## Rb$_{2}$PtSeS [Imm2]
r2SCAN+rVV10 results
energy separation between the two highest valence bands: 0.76 eV

## Cs2KZn2F7 [I4/mmm]
DFT-r2SCAN results
energy separation between the two highest valence bands: 0.06 eV

## PtIrI$_{6}$Br [P312]
r2SCAN+rVV10 results
energy separation between the two highest valence bands: 0.50 eV

## Rb$_{3}$IO$_{4}$ [Imm2]
DFT-r2SCAN results
energy separation between the two highest valence bands: 0.50 eV

## C22H24Cd2N10O12S2 [P-1]
r2SCAN+rVV10 results
energy separation between the two highest valence bands: 0.00 eV

## TlVO$_{2}$(SO$_{4}$)·3H$_{2}$O [P2$_{1}$]
DFT-r2SCAN results
energy separation between the two highest valence bands: 0.00 eV

## CaZnAsCl [R-3m]
r2SCAN+rVV10 results
energy separation between the two highest valence bands: 0.00 eV

## Na$_{2}$PbMgO$_{4}$ [P2/m]
DFT-r2SCAN results
energy separation between the two highest valence bands: 0.07 eV

## Sr$_{2}$Pt(OH)$_{8}$ [P2$_{1}$/c]
DFT-r2SCAN results
energy separation between the two highest valence bands: 0.00 eV

## CaY$_{2}$O$_{4}$ [Pnma]
DFT-r2SCAN results
energy separation between the two highest valence bands: 0.00 eV

## LaSeF [Pnma]
r2SCAN+rVV10 results
energy separation between the two highest valence bands: 0.00 eV

## TiGeO$_{3}$ [R$\bar{3}$]
r2SCAN+U+rVV10 results
energy separation between the two highest valence bands: 2.11 eV

## C$_{28}$H$_{28}$Br$_{2}$Cd$_{2}$N$_{4}$O$_{10}$ [P$\bar{1}$]
r2SCAN+rVV10 results
energy separation between the two highest valence bands: 0.23 eV

## KSrRhCl$_{6}$ [P$\bar{3}$1c]
r2SCAN+rVV10 results
energy separation between the two highest valence bands: 0.00 eV

## SrCdAsH [P6$_{3}$mc]
DFT-r2SCAN results
energy separation between the two highest valence bands: 0.00 eV

## SrScO(BO$_{3}$) [Pnma]
DFT-r2SCAN results
energy separation between the two highest valence bands: 0.11 eV